DFT results

Task: estimate the DFT-r2SCAN result for Na2RhO2F [P-3m1].
Answer: in-plane (ab) electron effective mass 1.1 m₀

Task: estimate the r2SCAN+rVV10 result for NbLi2I6 [#148].
Answer: volume magnetization μ_0M 0.039 T

Q: What does DFT-r2SCAN give for MnMgAs [#129]?
A: The formation enthalpy is -0.49 eV atom⁻¹.

Q: What does DFT-HSE06 give for Mo2GaAgO8 [#164]?
A: The calculated minimum vertical gap between the valence and conduction bands is 4.69 eV and the calculated SOC-corrected band gap is 4.53 eV.

Q: What does DFT-r2SCAN give for SnGa4Au3Ca2 [#115]?
A: The L* value is 80, the a* is -3, the CIE b* is 3 and the C* (CIELAB color) is 4.

Task: estimate the r2SCAN+U+rVV10 result for In2Mn3F8 [#12].
Answer: C46 -3.1 GPa

Task: estimate the DFT-r2SCAN result for IrRhNiNb [#47].
Answer: absolute value of the spin moment μ_S at the Ni site (SOC included) 0.47 Bohr magnetons, absolute value of the spin moment μ_S at the Rh site (SOC included) 0.22 Bohr magnetons, absolute value of the spin moment μ_S at the Ir site (SOC included) 0.16 Bohr magnetons and total spin moment M_spin with spin–orbit coupling (SOC) 0.67 μB per formula unit

Q: What does DFT-r2SCAN give for Sn4CuTi [#124]?
A: The ω_p is 4.11 eV, the rms Fermi velocity ⟨v_F²⟩^(1/2) is 5.48 ×10⁵ m/s, the figure of merit ρ_0λ is 18.1 ×10⁻¹⁶ Ω m², the lowest plasma frequency ω_p is 3.97 eV, the ω_p,max is 4.38 eV and the product of resistivity and electron mean free path along the most favourable axis is 16.0 ×10⁻¹⁶ Ω m².

Task: estimate the DFT-r2SCAN result for Ni4TiHf2Si4 [#71].
Answer: unscreened intraband plasma energy 1.93 eV, smallest eigenvalue of the unscreened plasma frequency tensor 1.29 eV, ħω of the lowest plasmon 19.33 eV, solar absorptivity of the opaque material 47 %, daylight transmittance of a 10 nm film 25 % and spectral width of the hyperbolic regime 0.00 eV

Q: What does DFT-r2SCAN give for CrWZr [#74]?
A: The ω_p is 2.77 eV, the rms Fermi velocity ⟨v_F²⟩^(1/2) is 3.18 ×10⁵ m/s, the figure of merit ρ_0λ is 22.1 ×10⁻¹⁶ Ω m², the lowest plasma frequency ω_p is 2.15 eV, the ω_p,max is 3.07 eV and the product of resistivity and electron mean free path along the most favourable axis is 17.0 ×10⁻¹⁶ Ω m².

Q: What does DFT-r2SCAN give for W2CaB6 [#71]?
A: The average volume per atom is 10.4 Å³ per atom.

Q: What does DFT-r2SCAN give for HoVB4 [Pbam]?
A: The imaginary dielectric function ε_2 (interband only) at 3 eV is 13 and the imaginary dielectric function ε_2 (interband only) at 5 eV is 9.4.